{"formula": "tetragonal V-Ta compound V3Ta5", "sg": "P4/mmm", "case": "-1% isotropic strain within the (001) plane", "xc": "r2SCAN", "calculated band gap [eV]": 0.00}
{"formula": "rhombohedral cerium iridium oxide (Ce6IrO12)", "sg": "R-3", "xc": "PBEsol", "volume [Å³/atom]": 14.3}
{"formula": "rhombohedral SrPbAsBr", "sg": "R3m", "xc": "LDA", "volume [Å³/atom]": 30.2}
{"formula": "tetragonal K-Zn-Bi compound KZnBi", "sg": "P4/nmm", "xc": "PBEsol", "density [g/cm³]": 5.794, "mean distance to the nearest neighbour [Å]": 3.069, "lattice constant a [Å]": 4.720, "lattice constant c [Å]": 8.065, "mean distance from the Zn site to its 4 nearest neighbours [Å]": 2.853}
{"formula": "rhombohedral Ba-Mg-Ag-Ga compound BaMgAgGa", "sg": "R3m", "case": "uniaxial strain ∥ [0001]: +1.2%", "xc": "PBEsol", "volume [Å³/atom]": 27.6}
{"formula": "Li2MgSn", "sg": "F-43m", "xc": "MS0", "energy of formation [eV/atom]": -0.38}
{"formula": "cubic trilithium nitride", "sg": "Pm-3m", "experiment": "Li3N (P6/mmm): refractive index 2.12 (at 589 nm)", "xc": "mBJ", "onset of strong absorption (10 per μm) [eV]": 3.212, "reflectance at 589 nm [%]": 13.11, "refractive index at 589 nm": 2.135, "extinction coefficient at 589 nm": 0.000, "refractive index at 193 nm": 1.477, "extinction coefficient at 193 nm": 1.053}
{"formula": "tetragonal Mg-Co-In compound MgCo4In3", "sg": "P4/mmm", "xc": "HSE06", "remark": "without LO-TO splitting", "top optical phonon [cm-1]": 303}